Computed values

With r²SCAN, we obtain for trigonal Ga1 Ge1 O3 (space group P-31m) a net magnetization of 0.00 μB/atom.

With r²SCAN, we obtain for monoclinic Al5 Cu6 (space group Cm) a net magnetization of 0.00 μB/atom.

Calculations on FeNi4Zn3 (space group P4/mmm) with r²SCAN (remark: the magnetic order is undecided) yield a net magnetization of 0.00 μB/atom.

Calculations on CuAlGeSe4 (space group I-4) with r2SCAN+rVV10 yield a net magnetization of 0.00 μB/atom.

Calculations on LiFe2Rh3O8 (space group R3m) with r2SCAN+U yield a net magnetization of 0.00 μB/atom.

With r²SCAN, we obtain for tetragonal Al2 P1 Sb1 (space group P-4m2) a net magnetization of 0.00 μB/atom.

With r²SCAN, we obtain for YCdIn (space group P-3m1) a net magnetization of 0.00 μB/atom.

With r2SCAN+U, we obtain for tetragonal Cu2 Fe1 I4 (space group I-42m) a net magnetization of 0.00 μB/atom.

With r²SCAN, we obtain for rhombohedral Mg2 Rh3 Si1 (space group R-3m) a net magnetization of 0.00 μB/atom.

Calculations on orthorhombic Ag2 Cl4 Ni1 (space group Imma) with HSE yield a net magnetization of 0.00 μB/atom.

With GGA-PBEsol, we obtain for hexagonal Fe3 Mn1 Ta2 (space group P63/mmc) (remark: the magnetic order is undecided) a net magnetization of 0.00 μB/atom.

With r²SCAN, we obtain for Ti5TaN6 (space group C2/m) a net magnetization of 0.00 μB/atom.

With r2SCAN+U, we obtain for V2O3 (space group Ibca) (remark: the magnetic order is undecided) a net magnetization of 0.00 μB/atom.

With r²SCAN, we obtain for tetragonal O4 Ti3 (space group I4/mmm) a net magnetization of 0.00 μB/atom.

Calculations on MnZnGa (space group P63/mmc) with r²SCAN yield a net magnetization of 0.00 μB/atom.

Calculations on tetragonal Fe1 Ga2 Ni9 (space group P4/mmm) with r²SCAN yield a net magnetization of 0.61 μB/atom.

Calculations on cubic O20 Sb12 Ti1 (space group I23) with r²SCAN yield a net magnetization of 0.00 μB/atom.

With r²SCAN, we obtain for Sr2RuH6 (space group Fm-3m) a net magnetization of 0.00 μB/atom.

With r²SCAN, we obtain for tetragonal thallium gallium diselenide (space group I4/mcm) a net magnetization of 0.00 μB/atom.

With r²SCAN, we obtain for orthorhombic As1 Cu1 Ge1 Se1 (space group Pca21) a net magnetization of 0.00 μB/atom.

With r²SCAN, we obtain for monoclinic lanthanum magnesium titanate (space group P21/c) a net magnetization of 0.00 μB/atom.

Calculations on pyrite-type platinum diantimonide with r2SCAN+rVV10 yield a net magnetization of 0.00 μB/atom.

With r²SCAN, we obtain for monoclinic Co1 S8 Ti4 (space group C2/m) (remark: the magnetic order is undecided) a net magnetization of 0.11 μB/atom.

With r2SCAN+rVV10, we obtain for half-Heusler ScPdSb a net magnetization of 0.00 μB/atom.